First-principles data

NaCd2GaS4 [I-42m]; N12; electron effective mass: 0.21 m₀
Ca2SF2 [P-3m1], [0001], [1-100] shear strain component = +3%; HSEsol; calculated minimum direct band gap: 4.652 eV; E(ε) − E(0): 2.470 meV per atom; shear stress: 1.558 GPa